Computed values

- clean (0001) surface of ruthenium, reaction Ru(dmbd)(CO)3 → C9H9O3Ru* + H* (by C-H scission; Ru(dmbd)(CO)3 = tricarbonyl(2,3-dimethylbutadiene)ruthenium) at a full inhibitor layer of ethanol (bound by EtOH → C2H5O* + ½ H2; 5.7 per nm²), less one molecule per cell,, 1.57 nm² periodic slab, gas held at 10 Pa: transition-state theory on r2SCAN+rVV10 (remark: not checked against measurements; an unconfirmed saddle; the inhibitors move aside, over an unknown barrier; with estimated vibrations) log10 of the frequency factor for reaction of the adsorbed molecule in s⁻¹ at 250 °C 11.7, log10 of the forward rate constant from the adsorbed state (s⁻¹) at 250 °C 0.6
- clean (110) surface of tungsten, reaction BuSH → C4H9* + S* + H* (in which further bonds part too; BuSH = butanethiol), 1.13 nm² periodic slab, gas held at 10 Pa: transition-state theory on r2SCAN+rVV10 (remark: this method missed its lab check on sticking probabilities; a lower path may exist; with estimated vibrations) log10 of the frequency factor for reaction of the adsorbed molecule in s⁻¹ at 250 °C 13.3, log10 of the forward rate constant from the adsorbed state (s⁻¹) at 250 °C 5.1
- amorphous Si$_3$N$_4$ with 4.3 NH$_2$ and 4.3 NH per 100 Å² of surface, reaction [C5HF6O2]* + MoO2Cl2 → Cl* + [C5HF6O2]MoO2Cl at a full inhibitor layer of hexafluoroacetylacetone (enol) (bound by Hhfac + NH2* → C5HO2F6* + NH3; 1.7 per nm²), 1.16 nm² periodic slab, gas held at 10 Pa: transition-state theory on r2SCAN+rVV10 (remark: not checked against measurements; its edge-sharing tetrahedra may be unusually reactive; one patch of a glass that a learned potential made; the slab has a lower form; with estimated vibrations) log10 of the frequency factor for reaction of the adsorbed molecule in s⁻¹ at 400 °C 11.4, log10 of the forward rate constant from the adsorbed state (s⁻¹) at 400 °C -1.6
- amorphous Al$_2$O$_3$ surface with an OH density of 7.2 nm⁻², reaction [C4H12NSi]* + Ru(tmm)(CO)3 → [C4H12NSi]Ru(tmm)(CO)2* + CO (Ru(tmm)(CO)3 = tricarbonyl(trimethylenemethane)ruthenium) at a full inhibitor layer of bis(dimethylamino)dimethylsilane (bound by SiMe2(NMe2)2 + H* → SiC4H12N* + C2H7N; 1.8 per nm²), less one molecule per cell,, 1.11 nm² periodic slab, gas held at 10 Pa: transition-state theory on r2SCAN+rVV10 (remark: not checked against measurements; an unconfirmed saddle; one patch of a glass that a learned potential made; the slab has a lower form; with estimated vibrations) log10 of the frequency factor for reaction of the adsorbed molecule in s⁻¹ at 250 °C 13.4, log10 of the forward rate constant from the adsorbed state (s⁻¹) at 250 °C -6.2
- amorphous SiO$_2$ surface with an OH density of 4.1 nm⁻², reaction O-[C4H12NSi]* + HfI4 → O-HfI3* + [C4H12NSi]I at a full inhibitor layer of bis(dimethylamino)dimethylsilane (bound by SiMe2(NMe2)2 + H* → SiC4H12N* + C2H7N; 2.1 per nm²), 1.45 nm² periodic slab, gas held at 10 Pa: transition-state theory on r2SCAN+rVV10 (remark: not checked against measurements; one patch of a glass that a learned potential made; the slab has a lower form; with estimated vibrations) log10 of the frequency factor for reaction of the adsorbed molecule in s⁻¹ at 250 °C 13.1, log10 of the forward rate constant from the adsorbed state (s⁻¹) at 250 °C -3.7